Computed values

## single water molecule incorporated molecularly or as two hydroxyl groups in melt-quenched amorphous InGaZnO4 (3 K/ps), at a site beside a void where it rests at charge 0 as two hydroxyls, with O bonded to Zn at 2.17 Å, In at 2.21 Å, Ga at 2.31 Å, and O bonded to Ga at 1.99 Å, In at 2.15 Å
HISS results
remark: a learned potential made the glass; not checked against measurements, and a related check on crystals missed; one site in one model
energy change on splitting the molecule into two hydroxyl groups: -0.44 eV

## amorphous In-Ga-Zn-O (In:Ga:Zn = 2:1:1), O atom (bonded to 2 In and 1 Ga; 2.76 Å from the defect) at an O vacancy holding one H (charge -1; as H on metal; the missing O was bonded to 3 In and 1 Ga; nearest metals In at 1.8 Å, In at 2.4 Å, Ga at 2.6 Å, In at 3.5 Å and In at 3.6 Å)
r²SCAN results
remark: such values missed their lab check; a learned potential made the glass; it may ionize in a larger cell; metals trap two of the electrons, and in HSE06 such forms are almost never as stable as charge +1; includes a lasting rearrangement of the glass
¹⁷O quadrupolar coupling constant C_Q: 4.47 MHz
EFG tensor asymmetry: 0.65

## AlH(CH3)Cl on the γ-TiAl(110) surface terminated by Al
detailed balance with unit sticking on RPBE//rev-vdW-DF2 results
remark: the same calculation in rev-vdW-DF2 missed its lab check on binding energies
log10(k_des/s⁻¹) at 200 °C: 5.7
log10(k_des/s⁻¹) at 300 °C: 7.7
log10(k_des/s⁻¹) at 400 °C: 9.1

## trifluoroacetylacetone (enol) adsorbed on bare Mo(110), coverage 0.89 per nm², intact
rev-vdW-DF2 results
d_min(C_ads-Mo_surf): 2.17 angstrom

## amorphous MoO3 with 4.1 OH/nm² (model of the native oxide on Mo), reaction aniline → NHPh* + H* (by N-H scission), 1.46 nm² cell
r2SCAN+rVV10 results
remark: not checked against measurements; one patch of a glass that a learned potential made
reaction energy with the products still adsorbed, referenced to the separated reactants: -0.55 eV

## aqueous conversion of [Bi(C2H6O7P2)(H2O)6]⁺ (dodecahedral, singlet, ligand bound by 2 phosphoryl O, protonated at alcohol O and phosphoryl O ×2) to [Bi(C2H6O7P2)(H2O)4]⁺ (octahedral, singlet, ligand bound by 2 phosphoryl O, protonated at alcohol O and phosphoryl O ×2), balanced by liquid water; ligand, in any protonation state: 1-hydroxyethane-1,1-diphosphonate
LC-ωPBE-D3(BJ)/SMD//B3LYP-D4 with no outer waters results
remark: not checked against measurements
standard ΔG at 25 °C: -8.2 kJ mol⁻¹

## electron-impact ion-pair formation from gas-phase WF4(NH2) yielding WF4⁺ and NH2⁻
PBE0-D3(BJ)//ωB97X-D3(BJ) results
remark: not checked against measurements
thermochemical threshold E_th(0 K): 11.98 eV

## gaseous Hf(C12H14NO)2(NMe2)2 (C12H14NO has SMILES CC([O-])=CC(C)=Nc1ccc(C)cc1), from the crystal with space group P21/c, 4 formula units per primitive cell
rev-vdW-DF2 results
net dipole moment: 3.94 D
average Hf-O bond distance: 2.057 angstrom
average Hf-N bond distance: 2.213 angstrom

## hydroxylated monoclinic HfO2(001), with 7.6 bridging OH per nm², reaction O-H* + WF6 → O-WF5* + HF (first ligand exchange), 1.06 nm² cell
r2SCAN+rVV10 results
top of the slab's occupied states referenced to vacuum before the step: -7.11 eV
slab ε_LUMO referenced to the vacuum level (before reaction): -2.31 eV

## dissociation of adsorbed Al(CH2CHCH2)Cl into adsorbed Al(CH2CHCH2) and Cl on the Al/Rh-terminated RhAl(110) surface
rev-vdW-DF2 results
Al-Cl separation at the saddle point for the dissociating bond: 2.78 angstrom
ν_imag of the transition state (magnitude, slab frozen): 86 cm-1
net Bader charge of the adsorbate at the transition state: 0.39 e
ΔZPE‡ (forward): -0.01 eV

## heavily germanium-doped ZnO (P63mc, 6.25% of the zinc replaced, 2.6×10²¹ dopant atoms/cm³), periodic array of neutral dopants, at the undoped r2SCAN lattice, no spin-orbit coupling
TASK on r2SCAN geometries results
remark: not checked against measurements
mean energy of the Ge p level in the conduction band (above the valence band edge): 5.39 eV
bottom of the Ge p level in the conduction band (above the valence band edge): 5.17 eV
top of the Ge p level in the conduction band (above the valence band edge): 5.54 eV
filling of the Ge p level in the conduction band: 0.0 %
share on Ge of the Ge p level in the conduction band: 34 %

## gas-phase dissociative electron attachment e⁻ + Rh(MeCp)(C4H6) → Rh(C4H6)⁻ + MeCp, ligand: butadiene
PBE0-D3(BJ)//ωB97X-D3(BJ) results
remark: not checked against measurements; a ground state's spin is unsure
thermochemical threshold E_th(0 K): 3.88 eV

## HfSiO4 in the amorphous state, reaction Si-O + H2 → Si-H + H-O of one molecule with one Si-O bond, lowest found in a search over such bonds
PBE0-D3(BJ) on r2SCAN+rVV10 geometries results
remark: barely checked against measurements; a learned potential made the glass; probably about 0.2 eV too low, to judge by coupled cluster on molecules; the search is unsure in glasses with a metal; the attacked bond doesn't fully break
saddle-point energy (isolated molecule + pristine glass taken as zero): 1.43 eV

## amorphous oxide of Ga and Zn in the atomic ratio 1:5, O atom (bonded to 4 Zn; 3.23 Å from the defect) at an O vacancy (charge +2; the missing O was bonded to 1 Ga and 3 Zn; nearest metals Zn at 2.3 Å, Zn at 2.4 Å, Ga at 2.7 Å, Zn at 2.7 Å and Zn at 3.2 Å)
r²SCAN results
remark: such values missed their lab check; a learned potential made the glass
¹⁷O quadrupolar coupling constant C_Q: 2.27 MHz
EFG tensor asymmetry: 0.58

## one Ne atom on free-standing monolayer 1H-WSe2 with two Se vacancies, one in each face and as close as they can be, at the transition state for passing through
r2SCAN+rVV10 results
remark: bonds of the sheet break open; new bonds form within the sheet; within the noise
ν_imag along the path (sheet atoms frozen): 57 cm-1

## SiF2CH3 surface species on a TaSi2(10-12) slab with silicon termination
rev-vdW-DF2 results
net charge of the adsorbed species by Bader analysis: -0.07 e
adsorption-induced work function shift Δφ for a surface area of 1.53 nm² per adsorbate: -0.10 eV
highest harmonic vibrational frequency of the adsorbate: 3032 cm-1